HSE06 hybrid DFT predicts that a Mg atom occupying a C lattice site in 3C-silicon carbide in F-43m, #216 (remark: this charge state isn't settled) has a Mg–C nearest-neighbour bond length for charge 0 of 2.11 Å and a Mg off-site displacement, q = 0 of 1.33 Å.